When (0001)-oriented wurtzite Al$_{0.67}$Sc$_{0.33}$N between shorted (111)-oriented aluminum electrodes (12 cation planes thick, ordered alloy with zigzag chains of the rarer cation, fcc Al strained to fit the film, abrupt single-domain model, at the interface that the polarization points toward) is calculated with r²SCAN+rVV10 (remark: not checked against measurements; an electrode reconstructed), the areal density of Al(film)–Al(electrode) contacts is 3.6 per nm², the d$_{min}$(film Al–electrode Al) is 2.73 Å, the ⟨d⟩ of Al(film)–Al(electrode) contacts is 2.73 Å, the density of atomic contacts across the interface between film-side Sc and electrode-side Al is 10.9 per nm², the shortest contact distance between film Sc and electrode Al atoms is 3.06 Å and the mean separation of film Sc and electrode Al atoms in contact across the interface is 3.13 Å.